## the gas-phase oxidative addition IrH(CO)3 + CH3CH2I → IrH(C2H5)I(CO)3
PBE0-D3(BJ)//ωB97X-D3(BJ) results
remark: the same calculation in ωB97M-V missed its lab check on transition metals' reaction enthalpies
reaction enthalpy ΔHr (298 K): -111.2 kJ mol⁻¹

## P42/nmc tetragonal Hf₀.₅Zr₀.₅O₂:N (3.12% of anion sites) with charge-compensating V_O (1.56% of O sites), clamped to the polar phase's (111) plane at +2% biaxial strain, in its own lowest orientation, one quasi-random Hf16Zr16O61N2 cell
DFT-PBEsol results
remark: the same calculation in r2SCAN+rVV10 missed its lab check; the tetragonal cell is distorted, and is tetragonal only on average
ΔE relative to the polar Pca2_1 film: 8.3 meV per formula unit